InGaZnO₄ (indium gallium zinc oxide) (P2/m), Co substitutional on Ga, ordered cation arrangement, net magnetization 4 μB (q = 0), 3 μB (q = -1) by DFT (r2SCAN) (remark: such values missed their lab check) => E_rel (q = 0, from the q = -1 geometry) 0.83 eV, Huang–Rhys factor in charge state 0, starting from the geometry of charge state -1 21, effective phonon energy at charge 0, 0/-1 configuration coordinate 32 meV, E_rel (q = -1, from the q = 0 geometry) 0.82 eV, Huang–Rhys factor in charge state -1, starting from the geometry of charge state 0 21, effective phonon energy at charge -1, 0/-1 configuration coordinate 31 meV
bromellite (BeO), H substitutional on O, +1 charge state, 1 × 10²⁰ defects per cm³, excluding scattering by free carriers, isotropic average by PBEsol (partly with r2SCAN force constants) + T-matrix and Boltzmann transport (remark: the same calculation in r2SCAN missed its lab check on dopants that give free carriers; the defect's scattering is probably a little low) => lattice thermal conductivity κ_L at 200 K 321 W/(m K), lattice thermal conductivity κ_L at 400 K 157 W/(m K), lattice thermal conductivity κ_L at 600 K 107 W/(m K)
gas-phase protolysis CoCp(CO)2 + CH3OH → Co(CH3O)(CO)2 + CpH by ωB97X-D3(BJ) => d(Co–O) of the new bond in the first product 1.79 Å, Co-O Mayer BO (bond formed, product 1) 0.81, q_Co (Hirshfeld, product 1) 0.22 e, newly formed H–C bond distance in product 2 1.11 Å, Mayer's bond order for the new hydrogen-carbon bond in the second-listed product 0.92
atomic Cl adsorbed on amorphous SiO2 with 4.1 Si-CH3 per nm², surface coverage 0.69 /nm² by r2SCAN+rVV10 (remark: one small patch, and a learned potential made the glass; at best metastable, as a reacted form is lower in r2SCAN+rVV10) => minimum nonbonded Cl(ads)···O(surf) distance 2.62 Å
nickel (111) surface, bare before adsorption, with 6.4 × 10¹⁴ H atoms/cm² adsorbed, periodic surface cell, 0.62 nm² in area by r2SCAN+rVV10 => q_Ni from Bader analysis before modification, averaged over surface Ni that will bond to 1 added H -0.04 e, final-state mean Bader charge of surface nickel bonded to 1 added H 0.06 e, mean interatomic distance, prior to modification, along the Ni–Ni back bonds that stay intact, for surface Ni binding 1 added H 2.446 Å, mean Ni–Ni back-bond length after modification, intact back bonds of surface Ni bonded to 1 added H 2.447 Å
amorphous In-Ga-Zn-O (In:Ga:Zn = 4:2:3), O atom (neighbours Ga at 1.82 Å (which has 4 O), Zn at 1.99 Å (5 O), In at 2.08 Å (6 O); 3.38 Å from the defect) at an O vacancy (charge 0; the missing O was bonded to 1 In and 2 Ga; nearest metals Ga at 1.5 Å, In at 1.7 Å, Ga at 2.9 Å, In at 3.0 Å and Zn at 3.2 Å) by r2SCAN with a full core hole (remark: such values missed their lab check; a learned potential made the glass) => O K-edge XAS onset shift vs. the same atom in the defect-free structure -0.26 eV, O K-edge XAS spectral centroid relative to that of the same atom in the absence of the defect 0.20 eV
Rh (Fm-3m), (111) cleavage with Mg replacing Rh atoms at the fracture plane, Mg coverage 4.0 atoms nm⁻² or 1 per 4 primitive 1×1 cells, no net cell charge, cleavage through a 2.19 Å interlayer gap by r2SCAN+rVV10 on r2SCAN geometries (remark: not checked against measurements) => change in rigid work of separation per Mg atom relative to the pure crystal -0.38 eV, peak cohesive stress in unrelaxed cleavage, approximated by the stress at r2SCAN's peak-stress opening 34.6 GPa, peak traction change Δσ_max/σ_max,0 relative to the pure crystal (estimated at the r²SCAN peak opening) -6.8 %
isolated Ga⁰–Bi⁰ atom pair, lowest state found, φ defined by V(r) = (Z_1Z_2e²/4πε_0r)φ(r) by scalar-relativistic r2SCAN (remark: not checked against measurements) => screening function at an interatomic distance of 0.35 Å 0.0843, screening function at an interatomic distance of 0.4 Å 0.0665, screening function at an interatomic distance of 0.45 Å 0.0530, screening function at an interatomic distance of 0.5 Å 0.0421, screening function at an interatomic distance of 0.6 Å 0.0268, screening function at an interatomic distance of 0.7 Å 0.0179
H atom transfer from adsorbed CH₂CHCH to the Al-terminated RuAl(100) surface, leaving CHCHCH* by harmonic transition-state theory on r2SCAN+rVV10//rev-vdW-DF2 (remark: the same calculation in rev-vdW-DF2 missed its lab check on barriers) => log₁₀ of the forward rate constant k_f (s⁻¹) at 200 °C -1.4, log₁₀ of the forward rate constant k_f (s⁻¹) at 300 °C 1.1, log₁₀ of the forward rate constant k_f (s⁻¹) at 400 °C 2.9, log10 k_b (s⁻¹ per site, unit coverages) at 300 °C 2.1
Pd2Si (P-62m), 0.2 at.% excess Pd by RPBE + dilute-defect thermodynamics (remark: the same calculation in r2SCAN missed its lab check on diffusion in compounds; a lower path may exist; may not be converged with the cell's size; the crystal distorts easily, so it may depend on the cell) => E_a = E_f + E_m for diffusion in the ab plane mediated by Pd antisite-vacancy pairs at 300 °C, effective value 1.93 eV
clean Co(0001), reaction HfCp(NMe2)3 → Hf(NMe2)3* + C5H5* (HfCp(NMe2)3 = (cyclopentadienyl)tris(dimethylamido)hafnium), 0.84 nm² of surface per supercell by optB88-vdW//r2SCAN+rVV10 (remark: r2SCAN+rVV10 missed its lab check on barriers; from a constrained structure, not a true saddle) => transition-state energy referenced to the reactants at infinite separation -0.96 eV
Ir(111), with a quarter layer of O in fcc hollows (2×2), surface Ir atom (bonded to H and 9 Ir; 1.2 Å below the adsorbate-free surface's top heavy atom) beside reacted B2H6 (split into B2H4 (on Ir and O) and 2 × H (on Ir)), coverage 0.98 per nm² by r2SCAN ΔSCF on r2SCAN+rVV10 geometries (remark: its lab check passed, but had no case like this; other products may be lower) => E_B(Ir 4f7/2) (E_F = 0, calibrated to one experimental line) 60.41 eV, ΔE_B(Ir 4f7/2) relative to the substrate line -0.40 eV, initial-state part of BE(Ir 4f7/2) − BE(substrate Ir 4f7/2) -0.57 eV, screening component of the substrate-referenced iridium 4f7/2 binding-energy shift 0.17 eV